Computed values

| formula | system | method | remark | result |
|---|---|---|---|---|
| water-induced Si–F scission in Si(OH)2F-F under aqueous conditions | microsolvated by 3 additional waters, in pure water, associative channel | PBE0-D3(BJ)/SMD//B3LYP-D4 | this method missed its lab check | Gibbs free energy of activation ΔG‡ at 25 °C for the greatest climb from the reactants or any previously reached minimum 43.9 kJ mol⁻¹; log10 of the per-bond transition state theory rate in s⁻¹ at 25 °C in pure H2O 5.1 |
| hydrolysis of the Ge–O bond in the GeO2 cluster model Ge(OGeH3)(OH)2-OGeH3 by H2O in aqueous solution | associative reaction in pure water with 3 more waters included explicitly, alternative to the lowest route found | LC-ωPBE-D3(BJ)/SMD//B3LYP-D4 | this method missed its lab check | Gibbs free energy of activation ΔG‡ at 25 °C for the greatest climb from the reactants or any previously reached minimum 66.4 kJ mol⁻¹ |
| aqueous cleavage of the Ga-O bond of Ga(OH)2(H2O)-OGa(OH)2(H2O) (a cluster model of Ga2O3) by oxalic acid | 1 M etchant, 3 extra explicit solvent waters, competing path to the lowest found, bond from metal to incoming group forms first | r2SCAN-D4/SMD//B3LYP-D4 | this method missed its lab check; rough, as a constrained structure stands in for a saddle; the metal has fewer neighbors than in many solids, so may react far more easily than its film; the metal may hold too few waters; ωB97M-V's barriers on metals are below measured ones; forms with a further bridge, which can be much lower, were left out | Gibbs free energy of activation ΔG‡ at 25 °C for the greatest climb from the reactants or any previously reached minimum 57.0 kJ mol⁻¹ |
| the aqueous cleavage of the Si-H bond of SiH2(SiH3)-H (a cluster model of silicon) by water | 3 further explicit waters, in pure water, direct path with no adduct | ωB97M-V/SMD//B3LYP-D4 | this method missed its lab check | Gibbs free energy of activation ΔG‡ at 25 °C for the greatest climb from the reactants or any previously reached minimum 129.6 kJ mol⁻¹; log10 of the per-bond transition state theory rate in s⁻¹ at 25 °C in pure H2O -9.9 |
| aqueous oxidation of the Si-H bond of Si(SiH3)(CH3)(OH)-H (a cluster model of silicon with carbon) by H2O2 | stepwise oxidation mechanism, 3 additional explicit waters, etchant concentration 1 mol/L | LC-ωPBE-D3(BJ)/SMD//B3LYP-D4 | this method missed its lab check | Gibbs free energy of activation ΔG‡ at 25 °C for the greatest climb from the reactants or any previously reached minimum 131.0 kJ mol⁻¹; log10 of the per-bond transition state theory rate in s⁻¹ at 25 °C in 1 M etchant -10.1 |
| aqueous-phase Si–O bond scission by H3PO4 in the Si model cluster SiH(SiH3)2-OH | 3 additional explicit waters, etchant concentration 1 mol/L, associative mechanism, alternative to the lowest-energy path located | ωB97M-V/SMD//B3LYP-D4 | this method missed its lab check; rough, as a constrained structure stands in for a saddle | Gibbs free energy of activation ΔG‡ at 25 °C for the greatest climb from the reactants or any previously reached minimum 58.3 kJ mol⁻¹ |
| Ge–Si bond cleavage in Ge(SiH3)(OH)2-SiH3 (a cluster model of SiGe) by OH⁻ in aqueous solution | associative pathway, 3 additional explicit waters, etchant concentration 1 mol/L | DLPNO-CCSD(T)/CBS//B3LYP-D4 plus ωB97M-V/SMD solvation | this method missed its lab check; ωB97M-V's barriers for Ge and SiGe are far above those from measured etch rates | Gibbs free energy of activation ΔG‡ at 25 °C for the greatest climb from the reactants or any previously reached minimum 81.8 kJ mol⁻¹; log10 of the per-bond transition state theory rate in s⁻¹ at 25 °C in 1 M etchant -1.5 |
| Si(OH)3-NH2 + H2O reaction in aqueous solution (Si–N cleavage, silicon nitride cluster model) | microsolvated by 3 additional waters, in pure water, associative channel | PBE0-D3(BJ)/SMD//B3LYP-D4 | this method missed its lab check; ωB97M-V's Si-N barriers are far below those from measured etch rates | Gibbs free energy of activation ΔG‡ at 25 °C for the greatest climb from the reactants or any previously reached minimum 47.2 kJ mol⁻¹; log10 of the per-bond transition state theory rate in s⁻¹ at 25 °C in pure H2O 4.5 |
| the aqueous cleavage of the Si-H bond of SiH(SiH3)2-H (a cluster model of silicon) by F⁻ | 1 further explicit water, etchant at 1 mol/L, associative path | PBE0-D3(BJ)/SMD//B3LYP-D4 | this method missed its lab check; with so few waters the separated reactants lie too high, so the etchant seems too reactive | Gibbs free energy of activation ΔG‡ at 25 °C for the greatest climb from the reactants or any previously reached minimum 78.4 kJ mol⁻¹; log10 of the per-bond transition state theory rate in s⁻¹ at 25 °C in 1 M etchant -0.9 |
| bond-breaking attack of HF with HOAc on the Si–Si bond of the Si model cluster Si(SiH3)(OH)2-SiH3 in water | associative route in 1 M pre-associated etchant with 3 extra explicit solvent waters, an alternative to the lowest-lying route located | ωB97M-V/C-PCM//B3LYP-D4 | this method missed its lab check | Gibbs free energy of activation ΔG‡ at 25 °C for the greatest climb from the reactants or any previously reached minimum 86.7 kJ mol⁻¹ |
| aqueous-phase Si–N bond breaking by HF in silicon nitride modeled by the Si(NH2)2F-NH2 cluster | 3 additional explicit waters, etchant concentration 1 mol/L, associative mechanism, alternative to the lowest-energy path located | PBE0-D3(BJ)/SMD//B3LYP-D4 | this method missed its lab check; ωB97M-V's Si-N barriers are far below those from measured etch rates | Gibbs free energy of activation ΔG‡ at 25 °C for the greatest climb from the reactants or any previously reached minimum 48.9 kJ mol⁻¹ |
| cleavage of the Ge–Te bond by HBr in water for the GeH2(OH)-TeGeH3 cluster model of GeTe | 3 more waters included explicitly, 1 mol dm⁻³ etchant with its components already associated, proceeds directly with no adduct | PBE0-D3(BJ)/SMD//B3LYP-D4 | this method missed its lab check; the vibrations don't confirm a saddle | Gibbs free energy of activation ΔG‡ at 25 °C for the greatest climb from the reactants or any previously reached minimum 58.2 kJ mol⁻¹; log10 k (Eyring, per bond, k in s⁻¹, 25 °C, 1 M preassociated etchant) 2.6 |
| aqueous cleavage of the Al-O bond of [Al(OH)3-OSi(OH)3]⁻ (a cluster model of a silicate of Al) by H2O2 (keeping its O-O bond) | 1 M etchant, 3 extra explicit solvent waters, competing path to the lowest found, bond from metal to incoming group forms first | r2SCAN-D4/SMD//B3LYP-D4 | this method missed its lab check; the metal has fewer neighbors than in many solids, so may react far more easily than its film; the metal may hold too few waters; ωB97M-V's barriers on metals are below measured ones; forms with a further bridge, which can be much lower, were left out | Gibbs free energy of activation ΔG‡ at 25 °C for the greatest climb from the reactants or any previously reached minimum 67.2 kJ mol⁻¹ |
| the aqueous cleavage of the Si-Si bond of SiH-Si under the dimer of a nine-atom cage cut from Si(100) and capped with H (a cluster model of silicon) by HF2⁻ | 3 further explicit waters, etchant at 1 mol/L, direct path with no adduct | PBE0-D3(BJ)/SMD//B3LYP-D4 | this method missed its lab check; a lower path may exist | Gibbs free energy of activation ΔG‡ at 25 °C for the greatest climb from the reactants or any previously reached minimum 118.0 kJ mol⁻¹; log10 of the per-bond transition state theory rate in s⁻¹ at 25 °C in 1 M etchant -7.9 |
| the aqueous cleavage of the Si-O bond of Si(CH3)3-OSi(OH)3 (a cluster model of a silylated oxide or low-k film) by HF2⁻ with NH4⁺ | 3 further explicit waters, etchant at 1 mol/L, its parts already together, direct path with no adduct | ωB97M-V/C-PCM//B3LYP-D4 | this method missed its lab check | Gibbs free energy of activation ΔG‡ at 25 °C for the greatest climb from the reactants or any previously reached minimum 89.7 kJ mol⁻¹; log10 k (Eyring, per bond, k in s⁻¹, 25 °C, 1 M preassociated etchant) -2.9 |
| reaction of Ga(OH)2(H2O)–NHGa(OH)2(H2O) (model compound for GaN) with HF and the H3O⁺ ion that cleaves the Ga–N linkage in water | with 3 extra waters treated explicitly, 1 mol L⁻¹ preassembled etchant, metal first coordinates the incoming group | PBE0-D3(BJ)/SMD//B3LYP-D4 | this method missed its lab check; the metal has fewer neighbors than in many solids, so may react far more easily than its film; the metal may hold too few waters; ωB97M-V's barriers on metals are below measured ones; forms with a further bridge, which can be much lower, were left out | Gibbs free energy of activation ΔG‡ at 25 °C for the greatest climb from the reactants or any previously reached minimum 73.3 kJ mol⁻¹; log10 k (Eyring, per bond, k in s⁻¹, 25 °C, 1 M preassociated etchant) -0.1 |